First-principles data

Calculations on Pb₂BiSbS₆ (No. 12) with PBE yield an average nearest-neighbor distance around Pb (CN = 5) of 2.972 Å.